DFT results

Q: What does RPBE give for substitutional Si solute on the Co site at the core of a basal-slip ⟨a⟩ edge dislocation in cobalt (space group #194) (b = 1/3⟨11-20⟩, line direction ⟨1-100⟩, slip plane (0001), one defect per 8.7 Å of dislocation line)?
A: The Si nearest-neighbour distance in bulk is 2.51 Å, the Löwdin charge of Si in the bulk is -0.69 e and the Hirshfeld magnetic moment of Si in the bulk is 0.12 μB.

Task: estimate the r²SCAN result for substitutional Si on the Al site at a pure-edge threading dislocation (b = a) in aluminum nitride (space group #186) (Burgers vector 1/3⟨11-20⟩, line along [0001], glide plane (1-100), core structure: 4 ring, one defect per 10.0 Å of line).
Answer: shortest interatomic distance from Si in the bulk crystal (charge state +1) 1.77 Å and Löwdin charge of Si in the bulk, charge state +1 1.47 e

Q: What does r²SCAN give for silicon on the gallium sublattice at the As-core 30° Shockley partial dislocation in gallium arsenide (space group #216) (Burgers vector 1/6⟨112⟩, line along ⟨110⟩, glide plane (111), core structure: glide set, with its core atoms paired along the line, one defect per 16.0 Å of line)?
A: The d$_{NN}$(Si) at the dislocation core, q = +1 is 2.35 Å, the Löwdin charge on Si at the dislocation core in charge state +1 is 0.38 e, the separation between the most favourable binding site and the centre of the dislocation core in charge state +1 is 6.7 Å and the percentage excess in Voronoi volume, in the pristine core, at its preferred site in charge state +1 is -2.8 %.

Task: estimate the r²SCAN result for silicon on the indium sublattice at the P-core 90° Shockley partial dislocation in indium phosphide (space group #216) (Burgers vector 1/6⟨112⟩, line along ⟨110⟩, glide plane (111), core structure: glide set, with the double-period reconstruction, one defect per 16.7 Å of line).
Answer: d$_{NN}$(Si) at the dislocation core, q = +1 2.27 Å, Löwdin charge on Si at the dislocation core in charge state +1 0.50 e, separation between the most favourable binding site and the centre of the dislocation core in charge state +1 6.5 Å and percentage excess in Voronoi volume, in the pristine core, at its preferred site in charge state +1 -3.4 %

Q: What does GGA-PBEsol give for Si solute substituting for W at the 71° mixed dislocation with Burgers vector 1/2⟨111⟩ in tungsten (space group #229) (dislocation with b = 1/2⟨111⟩ lying along ⟨111⟩ in the (110) slip plane, defect–image distance 8.2 Å along the line)?
A: The nearest-neighbor distance of Si at the dislocation core is 2.44 Å, the q_Löwdin(Si) at the dislocation core is -0.26 e, the distance r from the core center, most stable site is 1.3 Å and the excess Voronoi volume of its most stable site in the clean dislocation core is -3.1 %.

Q: What does r²SCAN give for Ge-site Si impurity at the 30-degree Shockley partial dislocation in germanium (space group #227) (Burgers vector 1/6⟨112⟩, line along ⟨110⟩, glide plane (111), core structure: glide set, with its core atoms paired along the line, one defect per 16.1 Å of line)?
A: The shortest interatomic distance from Si in the bulk crystal (charge state 0) is 2.42 Å, the Löwdin charge of Si in the bulk, charge state 0 is 0.13 e and the relaxation volume Ω$_{rel}$ in the bulk for charge state 0 is -3.3 Å^3.